## a free-standing (001) film of 6 cation layers cut from non-polar orthorhombic (Pbcn) ZrO2, indexed on a 5.0 × 5.6 × 5.2 Å cell, with 2 H2O taken up on each face per 28 Å² cell
LDA on r2SCAN+rVV10 geometries results
remark: not checked against measurements; the Pbcn crystal isn't quite a minimum; it may have no barrier to the lower form; only metastable
energy relative to the bulk monoclinic (P21/c) phase and free H2O at 0 K: 24.1 meV per cation

## freestanding (110)-oriented tetragonal Hf0.5Zr0.5O2 (P42/nmc) thin film with a thickness of 6 cation layers, 3.6 x 3.6 x 5.2 Å reference cell for hkl, interleaved Hf and Zr planes, top and bottom surfaces each with 1 H2O adsorbed per 26 Å² cell
HSE06 on r2SCAN+rVV10 geometries results
remark: not checked against measurements; it may have no barrier to the lower form; only metastable
energy relative to the bulk monoclinic (P21/c) phase and free H2O at 0 K: 328.7 meV per cation

## a free-standing (100) film of 8 cation layers cut from polar orthorhombic (Pca21) HfO2, polar axis c, with 2 H2O taken up on each face per 25 Å² cell
r2SCAN+rVV10 results
remark: not checked against measurements
energy relative to the bulk monoclinic (P21/c) phase and free H2O at 0 K: 34.9 meV per cation
energy of the crystal that it was cut from relative to the bulk monoclinic (P21/c) phase: 44.8 meV per cation